N vacancy close to the Si3N4/GaN interface for the two polar orientations of GaN, depth 6.0 Å in the GaN, N-polar (000-1) face against Si3N4, interface 2 | HSE06 (remark: one site in one model; a metastable level; this method missed its lab check) | E(+3/+2) − E_V, with E_V of GaN 0.34 eV | E(+2/+1) − E_V, with E_V of GaN 0.30 eV
missing O atom near the interface of an Al2SiO5 film on GaN(0001), 3.3 Å on the Al2SiO5 side of interface 1 (Ga-face GaN(0001)/a-Al2SiO5), 2 Al + 1 Si coordinated site | r2SCAN (remark: one site in one model; a metastable level in HSE06; the same calculation in HSE06 missed its lab check) | E(+1/0) − E_V, with E_V of GaN 1.27 eV
interstitial O near the SiO2/GaN(1-100) interface, 5.4 Å into the GaN from interface 1, bonded to 4 Ga at charge +2, bonded to 1 Ga + 1 N at charge 0 | HISS (remark: one site in one model; includes a wider rearrangement of the stack; the defect moves or rebonds away from this site; the same calculation in HSE06 missed its lab check) | E(+2/+1) − E_V, with E_V of GaN 1.60 eV | E(+1/0) − E_V, with E_V of GaN 1.77 eV
nitrogen-vacancy–hydrogen complex near the interface of HfO2-capped GaN(0001), depth 1.5 Å in the GaN, Ga-polar (0001) face against HfO2, interface 1 | HSE06 (remark: one site in one model; a metastable level; the passivant doesn't stay bonded at the defect; includes a wider rearrangement of the stack; its depth differs with its charge; this method missed its lab check) | E(+4/+3) − E_V, with E_V of GaN 3.09 eV | E(+3/+2) − E_V, with E_V of GaN 1.23 eV